First-principles data

| Compound | Space group | System | Theory | Remark | Result | observed |
|---|---|---|---|---|---|---|
| ordered Sn₀.₂₅Si₀.₂₅Ge₀.₅ | P3m1 | - | GGA-PBE | - | unit cell dimension a 4.158 angstrom; c 6.896 angstrom; ρ 4.696 g/cm^3; mean nearest-neighbour distance 2.532 angstrom; shortest Si nearest-neighbour distance 2.514 angstrom; maximum distance from Si to its first-shell neighbors 2.633 angstrom | - |
| TiHfNbN3 | P3m1 | - | BLYP | doubtful: it includes the strain energy of another functional's geometry | E_form -1.60 eV per atom | - |
| Ir2N | Fm-3m | - | r²SCAN | - | E_form 1.50 eV per atom | - |
| InAlPSb | R3m | - | DFT-LDA | without LO-TO splitting | ω_max(Γ) 418 cm-1 | - |
| ZrTi₃Mo₄Si₈ | C2 | -2.25% uniaxial strain along [100], other dimensions held | GGA-PBEsol | - | density of states within about 0.4 eV of the Fermi energy 0.595 states/eV per atom; energy difference ΔE with respect to the unstrained lattice 4.953 meV atom⁻¹; longitudinal stress in uniaxial tension (+) or compression (−) -4.454 GPa | - |
| ordered Nb₀.₅Ta₀.₅C | R3̄m | - | r²SCAN | - | density of states within about 0.2 eV of the Fermi energy 0.322 states/eV per atom; Fermi-surface average of v_F 7.833 10⁵ m/s | - |
| TaReS₂Se₂ | P3m1 | - | TPSS | - | density of states within about 0.2 eV of the Fermi energy 0.732 states/eV per atom | - |
| ordered InSe₀.₇₅S₀.₂₅ | P3m1 | -1% uniaxial strain along [1-100] | PBE+D3(BJ) | - | V/N 28.1 Å3/atom | - |
| Si₂CGe | R3m | +3% uniaxial strain along [0001] | GGA-PBEsol | - | DOS(E_F) 0.257 states/eV per atom; energy difference ΔE with respect to the unstrained lattice 8.386 meV atom⁻¹; longitudinal stress in uniaxial tension (+) or compression (−) 5.338 GPa | - |
| LuCuSn | P6₃mc | -1.6% biaxial strain in the (10-10) plane | GGA-PBEsol | - | V/N 19.4 Å3/atom | - |
| ordered Na₀.₅Li₀.₅S | P3m1 | +1.5% biaxial strain in the (0001) plane | PBE+D3(BJ) | - | hole effective mass (harmonic mean over directions) 1.297 m0 | - |
| CaCuF₃ | P2/m | - | GGA-PBE | - | computed E_g 2.20 eV | - |
| rock-salt CsCl | Fm-3m | at 4 GPa | HSE06@PBE | - | computed E_g 6.33 eV | CsCl (Pm-3m) at ambient pressure: band gap 8.3 eV |
| NiAs-type manganese(II) selenide | P6₃/mmc | +1% uniaxial strain along [1-100], other dimensions held | GGA-PBEsol | - | magnetic moment per atom 0.00 μ_B/atom | - |
| InNi₃ | Pmmm | on the lattice of PdNi3 | GGA-PBEsol | - | density of states within about 0.2 eV of the Fermi energy 0.948 states/eV per atom; Fermi-surface average of v_F 2.723 10⁵ m/s | - |
| HfZrGe2O8 | I-4 | -0.8% biaxial strain in the (001) plane | MACE-MPA-0+D3(BJ) (machine-learned potential) | - | V/N 10.5 Å3/atom | - |